First-principles data

We ran r²SCAN on Ba4Te3Se (space group Im-3m) and found that its formation enthalpy is -1.99 eV per atom.